crystal & space group & case & method & orientation-averaged phonon thermal conductivity at room temperature from the Boltzmann transport equation using r²SCAN and a modified mass for one element [W m⁻¹ K⁻¹] & largest eigenvalue of κ$_{lat}$ (r2SCAN, phonon BTE, T = 300 K, one element's mass altered) [W m⁻¹ K⁻¹] & κ$_{lat}$ along the lowest-conductivity axis (T = 300 K, BTE, r²SCAN, mass of one atomic species changed) [W m⁻¹ K⁻¹] & lattice thermal conductivity anisotropy κ$_{max}$/κ$_{min}$ at room temperature with one element's mass changed (BTE, r2SCAN) & direction-averaged κ$_L$ at room temperature without isotope scattering (r2SCAN phonon BTE, modified atomic mass for one element) [W m⁻¹ K⁻¹] & average phonon linewidth-to-frequency ratio at room temperature from the r2SCAN Boltzmann transport equation with the mass of one element modified [%] \\
\hline
BaLa2O4 & Pnma & temperature: 300, mass of: Ba, mass: 40.0 & Boltzmann equation in r2SCAN, with Ba's mass set to 40 & 2.02 & 3.14 & 1.43 & 2.20 & 2.02 & 5.61 \\